First-principles data

Q: What does r2SCAN give for InP (space group P63mc) (wurtzite structure, in tension along [2-1-10], other stresses relaxed)?
A: The strain energy (at 15% tensile strain) is 125.1 meV/atom, the strain energy (at 17.5% tensile strain) is 160.7 meV/atom, the strain energy (at 20% tensile strain) is 197.8 meV/atom, the strain energy (at 22.5% tensile strain) is 235.7 meV/atom, the strain energy (at 25% tensile strain) is 273.6 meV/atom and the strain energy (at 27.5% tensile strain) is 310.9 meV/atom.

Task: estimate the r2SCAN result for an ordered alloy with Zr on 1 of 16 Ru sites in Ru (space group P6₃/mmc) (neutral Ru₁₅Zr supercell, space group P6̄m2, uniaxial tension along [0001], all other stress components relaxed) (remark: run without spin, though a magnetic state lies lower at the highest stress).
Answer: strain energy (at 1% tensile strain) 2.1 meV/atom, strain energy (at 2.5% tensile strain) 12.7 meV/atom, strain energy (at 5% tensile strain) 47.9 meV/atom, strain energy (at 7.5% tensile strain) 100.9 meV/atom, strain energy (at 8.8% tensile strain) 132.5 meV/atom and strain energy (at 10% tensile strain) 166.2 meV/atom